Calculated properties

compound  symmetry  case  theory  average volume per atom [Å^3/atom]
Sr4GeS5  I4  at 4 GPa  r²SCAN  24.8
monoclinic Au5Pt  #12  -  BEEF-vdW  18.1